A Ga vacancy in zincblende gallium monoarsenide (charge 0, spin 3/2, about C3v symmetry, nucleus: As with 3 Ga at 2.45 to 2.46 Å, 3.85 Å from the atom with the most spin, mean of 3 alike) was studied in HSE06 hybrid DFT (remark: rough, as it's sensitive to the k-mesh), where its quadrupole coupling constant e²qQ/h of ⁷⁵As equals 64.5 MHz and its η_EFG equals 0.02.